First-principles data

At the DFT-r2SCAN level, the Zn-In-Sn compound ZnIn3Sn (space group No. 14) shows a plasma frequency of 5.86 eV, a rms Fermi velocity of 9.14 ×10⁵ m/s, a resistivity times mean free path of 14.2 ×10⁻¹⁶ Ω m², a lowest plasma frequency of 4.81 eV, a highest plasma frequency of 6.67 eV and a resistivity times mean free path along best axis of 11.6 ×10⁻¹⁶ Ω m².